Computed values

| compound | symmetry | method | result |
|---|---|---|---|
| Co2FeMn | P4/mmm | r²SCAN | net magnetic moment μ 2.3 μ_B/atom |
| Bi2O5V | Pbcn | HSE06 | highest magnetic moment on any atom 0.72 Bohr magnetons; saturation magnetization 0.00 T; energy by which FM order is favored over the best competing order -9 meV per magnetic atom |